Computed values

## In3AlN4 [C2/m]
PBE results
minimum distance from In to its nearest neighbors: 2.278 Å
first-shell In bond distance (max.): 2.444 Å

## ordered In₀.₂₅Ga₀.₃₇₅Al₀.₃₇₅N [Cm]
PBE results
minimum distance from In to its nearest neighbors: 2.102 Å
first-shell In bond distance (max.): 2.155 Å

## Al₃GaIn₂N₆ [Cm]
PBE results
minimum distance from In to its nearest neighbors: 2.113 Å
first-shell In bond distance (max.): 2.193 Å

## AlInSc₄N₆ [Cm]
PBEsol results
minimum distance from In to its nearest neighbors: 2.256 Å
first-shell In bond distance (max.): 2.301 Å

## ordered In₀.₅Ga₀.₅P₀.₅As₀.₅ [Pm]
PBEsol results
minimum distance from In to its nearest neighbors: 2.525 Å
first-shell In bond distance (max.): 2.608 Å

## Al₂Ga₃InN₆ [Cm]
PBE results
minimum distance from In to its nearest neighbors: 2.110 Å
first-shell In bond distance (max.): 2.176 Å

## ordered Sc₀.₅In₀.₅N [C2/m]
PBEsol results
minimum distance from In to its nearest neighbors: 2.283 Å
first-shell In bond distance (max.): 2.359 Å

## InGa2AlO6 [Cm]
PBEsol results
minimum distance from In to its nearest neighbors: 2.092 Å
first-shell In bond distance (max.): 2.210 Å

## AlIn₂PSb₂ [C2/m]
PBE results
minimum distance from In to its nearest neighbors: 2.751 Å
first-shell In bond distance (max.): 3.140 Å

## ordered In₀.₂₅Al₀.₇₅As [Cm]
PBEsol results
minimum distance from In to its nearest neighbors: 2.590 Å
first-shell In bond distance (max.): 2.625 Å

## ordered In₀.₅Al₀.₅N [Cm]
LDA results
minimum distance from In to its nearest neighbors: 2.078 Å
first-shell In bond distance (max.): 2.153 Å

## Al₃In₂CuO₈ [Cm]
PBE results
minimum distance from In to its nearest neighbors: 2.139 Å
first-shell In bond distance (max.): 2.328 Å

## ordered In₀.₇₅Ga₀.₂₅P [Cm]
r2SCAN results
minimum distance from In to its nearest neighbors: 2.511 Å
first-shell In bond distance (max.): 2.578 Å

## ordered In₀.₂₅Ga₀.₂₅Al₀.₅Sb [Cm]
PBEsol results
minimum distance from In to its nearest neighbors: 2.780 Å
first-shell In bond distance (max.): 2.811 Å

## Y2ScInN4 [Cm]
PBEsol results
minimum distance from In to its nearest neighbors: 2.320 Å
first-shell In bond distance (max.): 2.551 Å

## Cu₇InO₄ [C2/m]
PBE results
minimum distance from In to its nearest neighbors: 2.541 Å
first-shell In bond distance (max.): 2.541 Å

## ordered Sc₀.₈₇₅In₀.₁₂₅N [C2/m]
PBE results
minimum distance from In to its nearest neighbors: 2.326 Å
first-shell In bond distance (max.): 2.338 Å

## ordered Al₀.₆₂₅In₀.₁₂₅Ga₀.₂₅Sb₀.₂₅As₀.₇₅ [Pm]
PBEsol results
minimum distance from In to its nearest neighbors: 2.601 Å
first-shell In bond distance (max.): 2.778 Å

## Ga₂InN₃ [Cm]
PBEsol results
minimum distance from In to its nearest neighbors: 2.090 Å
first-shell In bond distance (max.): 2.146 Å

## GaIn₂N₃ [Cm]
PBEsol results
minimum distance from In to its nearest neighbors: 2.118 Å
first-shell In bond distance (max.): 2.190 Å

## In₃Se₂S [Cm]
PBE+D3(BJ) results
minimum distance from In to its nearest neighbors: 2.541 Å
first-shell In bond distance (max.): 2.799 Å

## In₂GeSiO₇ [Cm]
PBEsol results
minimum distance from In to its nearest neighbors: 2.085 Å
first-shell In bond distance (max.): 2.267 Å

## ordered In₀.₆Al₀.₄As [Cm]
r2SCAN results
minimum distance from In to its nearest neighbors: 2.616 Å
first-shell In bond distance (max.): 2.655 Å

## InAg [Pm]
r2SCAN results
minimum distance from In to its nearest neighbors: 2.865 Å
first-shell In bond distance (max.): 4.039 Å